With rev-vdW-DF2, we obtain for O adatom on the Rh(111) surface with an initial Cl areal density of 4.0 nm⁻² (1.01 nm² cell) a q_ads (Bader) of -0.73 e, a change in work function due to adsorption of 0.25 eV and a highest harmonic vibrational frequency of the adsorbate of 499 1/cm.
With r2SCAN with half a core hole, we obtain for a random O atom in a-InGaZnO4 (defect-free) (remark: such values missed their lab check; a learned potential made the glass) an onset energy of oxygen K-shell absorption (0.25 Mb crossing, 1 eV spectral broadening, calibrated with the measured ZnO peak, average of the 3 atoms with bonds to 2 In and 2 Zn) of 531.57 eV, an onset energy of oxygen K-shell absorption (0.25 Mb crossing, 1 eV spectral broadening, calibrated with the measured ZnO peak, average of the 3 atoms with bonds to 3 In and 1 Ga) of 532.02 eV, an onset energy of oxygen K-shell absorption (0.25 Mb crossing, 1 eV spectral broadening, calibrated with the measured ZnO peak, average of the 5 atoms with bonds to 3 In and 1 Zn) of 531.63 eV, an onset energy of oxygen K-shell absorption (0.25 Mb crossing, 1 eV spectral broadening, calibrated with the measured ZnO peak, average of the 5 atoms with bonds to 1 In and 2 Ga) of 532.36 eV, a mean O K-edge absorption onset over the 3 sites bonded to 1 In, 2 Ga and 1 Zn (cross-section threshold 0.25 Mb, 1 eV broadening, calibrated to the measured ZnO peak) of 532.72 eV and a mean O K-edge absorption onset over the 11 sites bonded to 1 In, 1 Ga and 1 Zn (cross-section threshold 0.25 Mb, 1 eV broadening, calibrated to the measured ZnO peak) of 531.76 eV.
Calculations on Zn on Si's site in β-Si3N4 [P63/m] (charge 0, spin 1, about Cs symmetry, nucleus: Si with 4 N at 1.72 to 1.75 Å, 1.75 Å from the atom with the most spin, mean of 2 alike) with HSE06 (remark: the isotropic part lacks core polarization) yield a ²⁹Si HFC A_xx (principal value of smallest magnitude) of 14.3 MHz, a middle principal silicon-29 HFC value by magnitude of 14.5 MHz and a ²⁹Si A-tensor eigenvalue of greatest magnitude of 14.7 MHz.
With r2SCAN + T-matrix and Boltzmann transport, we obtain for a germanium dopant on an indium site in wurtzite InN [P63mc] (charge +1, no free-carrier scattering, 1e20 defects/cm³) (remark: this method missed its lab check on dopants that give free carriers) a ⟨τ_ph-def⁻¹⟩ at 0.5 THz (mass difference only) of 0.0027 ns⁻¹, a ⟨τ_ph-def⁻¹⟩ at 1 THz (mass difference only) of 0.043 ns⁻¹, a ⟨τ_ph-def⁻¹⟩ at 1.5 THz (mass difference only) of 0.22 ns⁻¹, a ⟨τ_ph-def⁻¹⟩ at 2 THz (mass difference only) of 0.75 ns⁻¹, a ⟨τ_ph-def⁻¹⟩ at 3 THz (mass difference only) of 8.3 ns⁻¹ and a ⟨τ_ph-def⁻¹⟩ at 4 THz (mass difference only) of 19 ns⁻¹.
Calculations on the gas-phase dissociative electron attachment e⁻ + GaClBr2 → GaBr2 + Cl⁻ with CCSD(T)//ωB97X-D3(BJ) (remark: not checked against measurements) yield a minimum energy thermochemically required for the reaction at 0 K of 0.56 eV.
Calculations on gaseous B(NMe2) (name: (dimethylamido)boron) with ωB97M-V//ωB97X-D3(BJ) (remark: not checked against measurements) yield an adiabatic ionisation energy of 8.43 eV.
Calculations on CF2 adsorbate on chlorinated P2_1/c HfO2(-111), 2.3 terminal and 6.9 bridging Cl nm⁻² (coverage 0.76 per nm², intact) with rev-vdW-DF2//r2SCAN+rVV10 (remark: not checked against measurements; at best metastable, as a reacted form is lower in r2SCAN+rVV10) yield an E_slab+ads − E_slab − E_ads,free of -0.33 eV.
Calculations on the reaction Ru(CH3)Cp(CO)2(g) + 6 (CH3)2NNH2(g) → Ru(s) + 6 CH3NCH2(g) + 6 HCN(g) + 2 CO(g) + 10 H2(g) with optB88-vdW//rev-vdW-DF2 (remark: this method missed its lab check, putting depositions too far uphill) yield an E_elec(products) − E_elec(reactants) of 11.57 eV, a reaction free energy at 200 °C with each gas at 1 bar of -3.15 eV, a reaction free energy at 300 °C with each gas at 1 bar of -5.59 eV and a reaction free energy at 400 °C with each gas at 1 bar of -8.06 eV.
With r2SCAN with spin–orbit coupling + Boltzmann transport with a constant relaxation time, we obtain for BaCu8P4 [I4/m] (r2SCAN structure) (remark: the same calculation in r2SCAN missed its lab check on Hall coefficients for a constant mean free path; so anisotropic that a polycrystal's value can lie far from the mean) an ordinary Hall coefficient R_0 at 295 K in a weak field parallel to a (negative for electron-like carriers) of 2.72 ×10⁻¹⁰ m³/C, an ordinary weak-field Hall coefficient at 295 K with the field along the c axis (negative for electron-like carriers) of 10.5 ×10⁻¹⁰ m³/C and a direction-averaged ordinary low-field Hall coefficient R_H at 295 K (negative for electrons) of 5.32 ×10⁻¹⁰ m³/C.
With rev-vdW-DF2//r2SCAN+rVV10, we obtain for the reaction SiH3(NSi2H6) → SiH2(NSi2H6)* + H* on clean W(110) (1.13 nm² cell) (remark: not checked against measurements) an E(adsorbed products) − E(separated reactants) of -6.37 eV.
With PBE0-D3(BJ)//ωB97X-D3(BJ), we obtain for the gas-phase dissociation Hf(MeCp)2(OMe) → Hf(MeCp)(OMe) + MeCp (remark: not checked against measurements) a bond dissociation energy (BDE) at 0 K of 4.35 eV.
With r2SCAN ΔSCF on r2SCAN+rVV10 geometries, we obtain for a P atom (in F4P; bonded to 4 F, and to O of the surface) of reacted PF5 (split into F4HOP (with OH from the slab, with no bond to the surface) and F (on Si)) on α-cristobalite SiO2(101) with 4.9 single silanols per nm² (coverage 0.61 per nm²) (remark: not checked against measurements; other products may be lower) a P 2p3/2 BE shift from P with 5 bonded F neighbors in PF5 vapor of -1.99 eV, a P 2p3/2 XPS shift due to initial-state effects, relative to P with 5 bonded F neighbors in PF5 vapor of -1.12 eV and a final-state component ΔE_final of the P 2p3/2 shift from P bonded to 5 F in PF5 gas of -0.87 eV.
Calculations on As-doped 3C-SiC (F-43m) with 6.25% of the Si sites substituted (3.0×10²¹ cm⁻³) (periodic array of neutral dopants, at the undoped r2SCAN lattice, no spin-orbit coupling) with LAK on r2SCAN geometries (remark: not checked against measurements) yield a folding-corrected band slope dE/dk at the Fermi surface relative to the undoped band's of 0.98, a spectral weight of the unfolded band at the Fermi surface of 99 %, a relative As weight in the band's Fermi-surface states of 8.4 % and a projected weight of the undoped band on the atom to be replaced, at the Fermi surface of 4.8 %.
Calculations on the complex formed by a lithium interstitial and boron at a substitutional site in diamond cubic Si (charge 0, C3v symmetry, local vibrational mode: the 2nd highest of 2, 2-fold degenerate) with r2SCAN yield a mode frequency (harmonic) of 564 1/cm, a harmonic wavenumber for a supercell of 64 lattice sites with single-k-point sampling of 564 1/cm and a harmonic vibrational frequency with the defect's ¹¹B replaced by ¹⁰B of 584 1/cm.
Calculations on the reaction SiH3CH3(g) → SiH2CH3* + H* (dissociative adsorption) at the two atoms of one dimer (bare Si and bare Si) on clean Si(001)-(2×1) with one subsurface As atom just below the reaction site (2.36 nm² cell) with r2SCAN+rVV10 (remark: not checked against measurements) yield a reaction energy ΔE, separated reactants → product of -2.19 eV.
Calculations on the aqueous equilibrium [Hf(OH)6]²⁻ + C3H4O4 ⇌ [Hf(C3H2O4)(OH)4]²⁻ + 2 H2O (ligand, in any protonation state: malonate) with ωB97M-V/SMD//B3LYP-D4 with 12 explicit outer waters (remark: not checked against measurements, and ωB97M-V/SMD's mean absolute error on binding constants is 1.8 log units; a structure keeps a stray imaginary mode) yield a log10 equilibrium constant (25 °C) of 15.4 and a standard reaction Gibbs energy at 25 °C of -88.0 kJ mol⁻¹.
Calculations on gaseous BMeCl⁻ (anion of: chloro(methyl)boron) with ωB97M-V//ωB97X-D3(BJ) yield a ground-state multiplicity of 1.
Calculations on the reaction cyclo[C(CHCH3)CHCHCHCH]* → cyclo[C(CHCH2)CHCHCHCH]* + H* on Ni(111) with harmonic transition-state theory on optB88-vdW//rev-vdW-DF2 (remark: the same calculation in rev-vdW-DF2 missed its lab check on barriers) yield a log10(k_f/s⁻¹) at 200 °C of 7.0, a log10(k_f/s⁻¹) at 300 °C of 8.1, a log10(k_f/s⁻¹) at 400 °C of 8.8, a log10 of the site-normalized backward rate constant in s⁻¹ at unit coverages, 300 °C of 6.6 and a log10 of the fraction of gas-phase collisions with the surface that lead to reaction at 300 °C of 0.0.
With r2SCAN+rVV10//rev-vdW-DF2, we obtain for TaBr2* + H* → TaBr* + HBr* on Al-terminated Al3Ta(110) (remark: the same calculation in rev-vdW-DF2 missed its lab check) a reaction barrier referenced to the separately adsorbed reactants of 1.84 eV.
Calculations on Sr-doped m-HfO2 (P21/c), 3.12 cat% Sr, with 1.56% compensating O vacancies (clamped to the polar phase's (111) plane at +3% biaxial strain, in its own lowest orientation, one quasi-random Hf31SrO63 cell) with r2SCAN+rVV10 yield a density (ρ) of 10.160 g/cc and an effective IR-active phonon frequency of 330 1/cm.
With transition-state theory on HSE06-D3(BJ)//r2SCAN+rVV10, we obtain for the reaction N-H* + HfCp(NMe2)3 → N-Hf(NMe2)3* + CpH (HfCp(NMe2)3 = (cyclopentadienyl)tris(dimethylamido)hafnium) on AlN(0001) with 75% of the surface Al atoms bearing NH2 and 25% bearing NH3 (1.00 nm² cell, gas at 10 Pa) (remark: r2SCAN+rVV10 missed its lab check on sticking probabilities; a lower path may exist; other bonds change too; the polar slab has an unscreened field; with estimated vibrations) a log10 of the site-normalized net reaction rate in s⁻¹ at 150 °C, with competing channels neglected of -34.4, a log10 of the site-normalized net reaction rate in s⁻¹ at 250 °C, with competing channels neglected of -28.7, a log10 of the site-normalized net reaction rate in s⁻¹ at 350 °C, with competing channels neglected of -24.8 and a log10 of the site-normalized net reaction rate in s⁻¹ at 450 °C, with competing channels neglected of -21.9.
With LDA, we obtain for Al-doped m-Hf0.5Zr0.5O2 (P21/c), 6.25 cat% Al, with 1.56% compensating O vacancies (clamped to the polar phase's (001) plane at -3% biaxial strain, in its own lowest orientation, one quasi-random Hf15Zr15Al2O63 cell) (remark: not checked against measurements) a shortest pseudocubic lattice parameter of 4.828 Å, an intermediate pseudocubic lattice parameter of 5.023 Å and a longest pseudocubic lattice constant of 5.342 Å.
Calculations on the reaction Mo(PhEt)2* → Mo(cyclo[C(CHCH3)CHCHCHCHCH])(PhEt)* + H* on Mo(110) precovered with 9.1 O per nm² (1.75 nm² cell, PhEt: ethylbenzene) with harmonic transition-state theory on RPBE//rev-vdW-DF2 yield a log10 of the site-normalized backward rate constant in s⁻¹ at unit coverages, 300 °C of 2.0.
With r2SCAN+rVV10, we obtain for the reaction HCl(g) → HCl(surface, split or whole) on 4H-SiC(0001), with one H on each top Si atom, after adsorbing 4.1 HCl per nm² (0.98 nm² cell) (remark: this method missed its lab check on metals; a rebuilt layer, which a real surface needn't reach; on the hexagonally stacked one of this polytype's two terraces) an avg. reaction energy, zero to current coverage of -0.61 eV and a mean energy change of the reaction on going from 3.1 nm⁻² to this coverage of -0.82 eV.
Calculations on H⁺ fragment ion production via e⁻ + GaHCl2 → GaCl2 + H⁺ + 2e⁻ in the gas phase with r2SCAN-D4//ωB97X-D3(BJ) (remark: not checked against measurements) yield a minimum energy thermochemically required for the reaction at 0 K of 16.77 eV.
With PBEsol on HSE06 geometries, we obtain for the complex formed by the oxygen self-interstitial and the oxygen self-interstitial in corundum (Al2O3) (charge +1, spin 1/2, about C1 symmetry) a total spin population on the Al atoms of 0.01 electrons and a total spin population on the O atoms of 0.99 electrons.
Calculations on the aqueous cleavage of the Si-O bond of Si(OH)3-OSiH3 (a cluster model of SiO2) by HF (6 further explicit waters, etchant at 1 mol/L, associative path) with ωB97M-V/SMD//B3LYP-D4 (remark: this method missed its lab check; the change with temperature is unreliable) yield a Gibbs energy of activation at 80 °C taken as the largest increase from the reactants or any preceding minimum of 68.4 kJ mol⁻¹ and a base-10 logarithm of the per-bond Eyring rate in s⁻¹ at 80 °C and an etchant concentration of 1 mol L⁻¹ of 2.8.
Calculations on a Si vacancy with added 2 H near the interface of HfO2/SiO2 on Si0.75Ge0.25(001) strained to Si (3.1 Å into the Si0.75Ge0.25 from interface 1, the upper (001) face of Si0.75Ge0.25 against SiO2) with r2SCAN (remark: one site in one model; this method missed its lab check) yield an equilibrium Si-H bond length, charge state 0 of 1.476 Å, an ω_e of the Si-H stretch, charge state 0 of 2240 1/cm, an anharmonic Si-H stretch wavenumber, charge state 0 of 2163 1/cm, a harmonic Si-D stretching-mode wavenumber in the 0 charge state of 1612 1/cm and an anharmonic Si-D stretching frequency, charge state 0 of 1572 1/cm.
With ωB97M-V//r2SCAN+rVV10, we obtain for the reaction Al(NH2)* + F* + NH3(g) → Al(NH2)2* + HF(g) at a top Al atom (originally bonded to 5 F) on alpha-AlF3 (01-12), 5-fold coordinated site (1.92 nm² cell) (remark: not checked against measurements) a reaction energy for uptake of the ligand of 0.92 eV.
Calculations on the reaction SiCl2OCH(CH2N(CH3)2)(CH3)* → SiClOCH(CH2N(CH3)2)(CH3)* + Cl* on Ni/Si-terminated NiSi(010) (axes b < a < c) with RPBE//rev-vdW-DF2 (remark: not checked against measurements; the surface itself rearranges) yield a ΔE_rxn (species adsorbed separately) of 0.19 eV.
With r2SCAN+rVV10//rev-vdW-DF2, we obtain for the reaction Ni(Cp)* → Ni* + (Cp)* on Al/Ni-terminated NiAl(110) (remark: the same calculation in rev-vdW-DF2 missed its lab check) an E_TS − E_IS, with the adsorbed reactant as initial state of 1.93 eV.
With ωB97M-V/SMD//B3LYP-D4, we obtain for the aqueous cleavage of the Si-N bond of Si(OSi(OH)3)(OH)2-NHSiH3 (a cluster model of nitride with silica on it) by F⁻ (3 further explicit waters, etchant at 1 mol/L, associative path) (remark: this method missed its lab check) a relative electronic energy of the product complex (separated reactants set to zero) of -97.7 kJ mol⁻¹.